Calculated properties

O6 Pb1 Ta1 Tl1 Zr1 (Pmn2<sub>1</sub>, #31) by HSE06 hybrid DFT → net magnetic moment μ 0.00 μB/atom
Ag1 P2 S6 Sc1(0001) surface (P-31c, #163) by r2SCAN+rVV10 → VBM depth below vacuum 6.39 eV
Ca2 Cu1 K1 O8 V2 (P-1, #2) by HSE06 hybrid DFT → net magnetic moment μ 0.00 μB/atom
In6Ga4Te25 (P4/m) by r2SCAN+rVV10 → D<sub>calc</sub> 5.94 g cm⁻³, energy above the convex hull of competing phases 1 meV/atom, cohesive energy 2.89 eV/atom
Gd1 Nd1 O3 (Pna2<sub>1</sub>, #33) by HSE06 hybrid DFT (remark: 4f levels left out) → calculated E<sub>g</sub> (direct) 5.67 eV
Cd1 Mg1 P4 (Pc, #7) by r2SCAN meta-GGA → B<sub>0</sub> 60 GPa
B1 Nb1 Ru1 (Pmma, #51) by r2SCAN meta-GGA → reflectivity at 58.4 nm (TDDFT) 30.9 %, reflectivity at 30.4 nm (TDDFT) 3.16 %, inverse absorption coefficient α⁻¹ at 58.4 nm from time-dependent density functional theory 5.9 nm, inverse absorption coefficient α⁻¹ at 30.4 nm from time-dependent density functional theory 7.9 nm
PON (phosphorus oxynitride) (I4<sub>1</sub>/a, #88) by r2SCAN, Reuss's bound at 300 K → r2SCAN-calculated K<sub>Reuss</sub> at room temperature 17.0 GPa; vs measured: PON (cristobalite-type, I-42d): bulk modulus = 83 GPa (298 K, nonhydrostatic compression, Birch-Murnaghan fit spanning a subtle transition at 12-20 GPa, synchrotron X-ray diffraction)
ThSe (thorium monoselenide) (Fm-3m, #225) by r2SCAN meta-GGA → net magnetic moment μ 0.00 μB/atom
Ba1 Cr2 O6 V1 (Cmcm, #63), temperature: 300 by Boltzmann equation in PET-OMat, on a structure that the potential relaxed and DFT didn't (remark: without scattering by spins) → direction-averaged lattice thermal conductivity at room temperature from the phonon BTE with a machine-learning interatomic potential 7.74 W/(m·K), κ<sub>L</sub> along the highest-κ<sub>L</sub> direction (BTE, MLIP, 300 K) 10.44 W/(m·K), smallest eigenvalue of κ<sub>lat</sub> (ML potential, phonon BTE, T = 300 K) 3.96 W/(m·K), κ<sub>ph</sub> anisotropy ratio (max/min, 300 K, MLFF + BTE) 2.63, directionally averaged lattice thermal conductivity κ<sub>L</sub> of the isotopically pure crystal at room temperature from the phonon BTE with an ML potential 7.79 W/(m·K), lattice thermal conductivity κ<sub>a</sub> at room temperature (Boltzmann transport, ML potential) 10.44 W/(m·K)
O4 Pt1 V1 (Cmmm, #65) by r2SCAN+U → heat of formation -1.62 eV/atom
Ag1 Al2 Ga1 Sb2 Te2 (P-4m2, #115) by r2SCAN meta-GGA → r2SCAN high-frequency relative permittivity 9.70